SCAN gives PtIrSi₂ (Pm) (remark: doubtful: it includes the strain energy of another functional's geometry) a formation energy of -0.8 eV per atom.